First-principles data

compound  symmetry  system  method  result
FeCo4Pd  P2/m  -  PBEsol  DOS near EF (about ±0.2 eV) 0.911 states/eV per atom; spin polarisation near the Fermi level -67.61 %; G_VRH 100.5 GPa; Young's modulus (Voigt–Reuss–Hill average) 262.2 GPa; largest on-site spin moment 2.713 Bohr magnetons; Voigt-Reuss-Hill Poisson ratio ν_VRH 0.304
Ge4Si3C  P3m1  -  PBEsol  DOS near EF (about ±0.2 eV) 0.097 states/eV per atom
L12 Rh3Nb  -  -  SCAN  DOS near EF (about ±0.2 eV) 0.487 states/eV per atom; mean Fermi speed 5.689 10⁵ m/s
W4Ag  I4/mmm  -  rev-vdW-DF2  DOS near EF (about ±0.2 eV) 0.897 states/eV per atom
orthorhombic CuAu3  Pmm2  -  LDA  DOS near EF (about ±0.2 eV) 0.322 states/eV per atom; mean Fermi speed 10.71 10⁵ m/s
rock-salt titanium nitride  -  -  LAK  DOS near EF (about ±0.2 eV) 0.427 states/eV per atom; mean Fermi speed 7.040 10⁵ m/s
tetragonal AlCd2Ca3  P4/mmm  on the lattice of Ca3Mg2Al  SCAN  DOS near EF (about ±0.2 eV) 0.554 states/eV per atom
Fe6ZnSi  P4/mmm  -  PBEsol  DOS near EF (about ±0.2 eV) 0.835 states/eV per atom; spin polarisation near the Fermi level -23.87 %; G_VRH 78.13 GPa; Young's modulus (Voigt–Reuss–Hill average) 207.9 GPa; C11 367.2 GPa; C12 43.43 GPa
tetragonal SnCu2  P4/nmm  -  PBEsol+SOC  DOS near EF (about ±0.2 eV) 0.325 states/eV per atom
tetragonal Ga2MgGe  P4/mmm  -  rVV10  DOS near EF (about ±0.2 eV) 0.430 states/eV per atom
orthorhombic TiTaHf2N2  Amm2  -  r2SCAN  DOS near EF (about ±0.2 eV) 0.389 states/eV per atom; unscreened plasma energy averaged over polarisation directions 3.868 eV; direction-averaged ρλ 15.34 10⁻¹⁶ Ω m²
Ba2RuRhSi2  P-4m2  -  PBEsol  DOS near EF (about ±0.2 eV) 0.672 states/eV per atom; G_VRH 20.34 GPa; Young's modulus (Voigt–Reuss–Hill average) 48.51 GPa; C11 123.9 GPa; C12 44.73 GPa; C13 10.64 GPa
orthorhombic MgLi2  Cmcm  -  HSE06  DOS near EF (about ±0.2 eV) 0.428 states/eV per atom
orthorhombic MoW2NbC4  Cmm2  -  r2SCAN  DOS near EF (about ±0.2 eV) 0.356 states/eV per atom
tetragonal ZnSr4  I4/m  -  r²SCAN+SOC  DOS near EF (about ±0.2 eV) 1.065 states/eV per atom
tetragonal Fe2LaGe2  I4/mmm  -  HSE06  DOS near EF (about ±0.2 eV) 0.319 states/eV per atom
cubic Sc2CuPd  Fm-3m  on the lattice of PdCuAl2  sX-LDA  DOS near EF (about ±0.2 eV) 0.518 states/eV per atom; mean Fermi speed 5.991 10⁵ m/s
ZrIn2Ga  I4/mmm  at 1 GPa  LDA  DOS near EF (about ±0.2 eV) 0.289 states/eV per atom; mean Fermi speed 7.396 10⁵ m/s
rhombohedral Ir3Sc4  R-3m  -  HSE06  DOS near EF (about ±0.2 eV) 0.537 states/eV per atom
orthorhombic GaZn2PdBa  Imm2  at 2 GPa  BEEF-vdW  DOS near EF (about ±0.2 eV) 0.532 states/eV per atom
cubic InNi4Sc  F-43m  -  HSE06  DOS near EF (about ±0.2 eV) 0.519 states/eV per atom
tetragonal Pd2ZrIn  P4/mmm  -  HSE06  DOS near EF (about ±0.2 eV) 0.412 states/eV per atom; mean Fermi speed 4.776 10⁵ m/s
ZrVP  P-62m  -  rMS-RPBEl  DOS near EF (about ±0.2 eV) 0.325 states/eV per atom; spin polarisation near the Fermi level -15.88 %; largest on-site spin moment 1.335 Bohr magnetons
tetragonal Mo3HfN4  I4/mmm  -  HSE06  DOS near EF (about ±0.2 eV) 0.475 states/eV per atom
trigonal V6N  P-31m  -  r2SCAN  DOS near EF (about ±0.2 eV) 1.284 states/eV per atom
tetragonal GaLi2Rh  P4/mmm  -  WC  DOS near EF (about ±0.2 eV) 0.374 states/eV per atom; mean Fermi speed 5.708 10⁵ m/s
tetragonal FeTa5  P4/mmm  -  r²SCAN+rVV10  DOS near EF (about ±0.2 eV) 0.836 states/eV per atom; spin polarisation near the Fermi level 4.74 %; largest on-site spin moment 1.682 Bohr magnetons
cubic Lu4O  Pm-3m  -  LDA  DOS near EF (about ±0.2 eV) 0.976 states/eV per atom
trigonal MoTaSe2Te2  P3m1  +0.8% biaxial strain in the (0001) plane  HSE06  DOS near EF (about ±0.2 eV) 0.381 states/eV per atom
tetragonal iridium oxide  P4_2/mnm  +2% uniaxial strain along [110]  SCAN  DOS near EF (about ±0.2 eV) 0.484 states/eV per atom
TiRuCN  I-4m2  -  r2SCAN  DOS near EF (about ±0.2 eV) 0.658 states/eV per atom
orthorhombic Al3GaSc2  Pmm2  -  HSE12s  DOS near EF (about ±0.2 eV) 0.315 states/eV per atom